First-principles data

r²SCAN+rVV10 run on otherwise clean Si(001)-2×1, band of the Si-H stretch of SiH bonded to three Si (one mode per cell) at the reacting site after the step SiH2* → SiH* + H* (bridging neighbouring atoms of two dimers in one row (Si and Ge)), 2.4 nm² cell (remark: not checked against measurements; this method's intensities are noisy on Si and Ge, and weak ones by twofold or more; the product may have lower forms) finished: per-cell infrared absorption intensity for light polarized normal to the surface = 8.4 km/mol
r²SCAN ΔSCF on r²SCAN+rVV10 geometries run on amorphous SiO2 with 4.1 Si-CH3 groups/nm², N atom (in a molecule with no bond to the surface; bonded to 2 C and Hf; one of 3 alike) of intact adsorbed HfCp(NMe2)3, at a coverage of 0.69/nm² (remark: not checked against measurements; one small patch, and a learned potential made the glass) finished: ΔBE(N 1s) vs. N bonded to 2 C and 1 Hf in HfCp(NMe2)3(g) = -0.83 eV, initial-state contribution to the N 1s core-level shift relative to N bonded to 2 C and Hf in gas-phase HfCp(NMe2)3 = -0.14 eV, final-state component of the N 1s CLS vs N bonded to 2 C and Hf in HfCp(NMe2)3(g) = -0.69 eV
a mean-field microkinetic model on r²SCAN+rVV10//rev-vdW-DF2 (worse than guessing on published processes) run on thermal ALD of IrAl on Al/Ir-terminated IrAl(110) from Ir(CH2CHCH2)(CO)3, then Al(N(CH3)2)3, then H2, doses: 10 Pa for 2 s then 100 Pa for 10 s then 100 Pa for 10 s, with 5 s purges (remark: this model missed its lab check; growth from the precursor alone may be false; the model has no sink for the precursor's carbon, so any that stays limits growth; no growth of IrAl, with solid C favoured; that may be false, as this functional puts deposition too far uphill; not yet steady) finished: net growth per cycle of aluminum at a deposition temperature of 100 °C = 0.00 atoms/nm², net growth per cycle of iridium at a deposition temperature of 100 °C = 0.00 atoms/nm²
r²SCAN run on beta-Si3N4 in P63/m, Ge on Si's site next to O on N's site, charge -1, on the N site with 3 Si at 1.73 Å, atom: Si with 1 O at 1.63 Å and 3 N at 1.73 to 1.74 Å, 1.6 Å from the defect finished: ground-state Bader charge of Si = 3.15 e, change in Si Bader charge relative to the perfect crystal = 0.04 e
rev-vdW-DF2//r²SCAN+rVV10 run on OH-terminated amorphous Al2O3 (7.2 OH nm⁻²), reaction O-H* + MoCl5 → O-MoCl4* + HCl at a full inhibitor layer of acetylacetone (enol) (bound by Hacac + OH* → C5H7O2* + H2O; 3.6 per nm²), 1.11 nm² surface unit cell (remark: not checked against measurements; a surface atom is drawn up, over an unknown barrier; an unconfirmed saddle; one patch of a glass that a learned potential made; the slab has a lower form) finished: TS energy relative to separated reactants = 1.13 eV, increase in TS energy caused by the inhibitor, relative to the uninhibited surface, each at its best site = 2.14 eV
ωB97M-V//ωB97X-D3(BJ) run on gas-phase reaction OsH4⁻ → OsH3⁻ + H (remark: not checked against measurements; a ground state's spin is unsure) finished: dissociation energy at 0 K = 2.90 eV
RPBE run on diamond-cubic germanium, complex formed by a N substitutional and a P substitutional (NGe–PGe), experimental lattice constants, q = 0, C_3v point group finished: ⟨d(N–Ge)⟩ (defect N, 3 neighbors, 64-site cell, 1 k-point) = 1.954 Å, ⟨d(P–Ge)⟩ (defect P, 3 neighbors, 64-site cell, 1 k-point) = 2.367 Å
PBEsol run on Ru at the Σ9 (111)/(-1-15)[1-10] asymmetric tilt grain boundary in fcc Cu, one solute atom per 1.00 nm² (remark: the same calculation in r2SCAN missed its lab check) finished: lowest segregation energy, referenced to a substitutional site in bulk Cu (negative values favour segregation) = -0.15 eV
RPBE on rescaled r²SCAN geometries run on trinickel aluminide in Pm-3m, no. 221, O interstitial (O_i), p(H2O) = p(H2) = 1 bar, assuming no compound formation (remark: not checked against measurements; run without spin, though r2SCAN would give the crystal moments) finished: log10 of the equilibrium concentration of dissolved O in atoms per host atom at 100 °C = -32.2, log10 of the equilibrium concentration of dissolved O in atoms per host atom at 400 °C = -18.8, log10 of the equilibrium concentration of dissolved O in atoms per host atom at 800 °C = -12.5
r²SCAN+rVV10 run on gallium-doped TiO2 anatase with interstitial lithium (2 Ga in place of Ti and 2 Li_int in 8 formula units), lowest-energy configuration found, relaxed to zero stress, space group P-1, parent anatase axes with a ≤ b (remark: this method missed its lab check) finished: soft-mode frequency (E ∥ a) = 116 cm⁻¹, soft-mode frequency ωs in the b direction = 200 cm⁻¹, soft-mode frequency ωs in the c direction = 136 cm⁻¹, proportion of the ionic dielectric response along a arising from the soft phonon = 0.61, soft-mode fraction of the ionic dielectric constant along b = 0.24, fractional soft-mode contribution to ε_ion along c = 0.11
rev-vdW-DF2 on r²SCAN+rVV10 geometries run on one Pt atom on free-standing monolayer h-BN with a six-atom hole (one ring) (remark: the same calculation in r2SCAN+rVV10 missed its lab check) finished: E_ads at the most favorable site, referenced to the isolated atom, positive for binding = 7.28 eV, energy at the most stable site relative to an adatom on the pristine sheet = -5.49 eV
HSE06 on r²SCAN geometries run on amorphous 5:1:3 indium-gallium-zinc oxide, O atom (bonded to 4 In; 3.03 Å from the defect) at interstitial H (charge -1; as a hydroxyl; nearest metals Ga at 2.4 Å, Ga at 2.6 Å, Zn at 2.6 Å, In at 2.7 Å and In at 2.8 Å) (remark: such values missed their lab check; a learned potential made the glass; it may ionize in a larger cell; metals trap two of the electrons, and in HSE06 such forms are almost never as stable as charge +1; includes a lasting rearrangement of the glass; the sign means little, as η is near 1) finished: C_Q (e²qQ/h) of ¹⁷O = 1.39 MHz